{"compound": "Ti3Rh", "space_group": "#63", "method": "LDA", "DOS within ~0.2 eV of EF [states/eV per atom]": 1.020}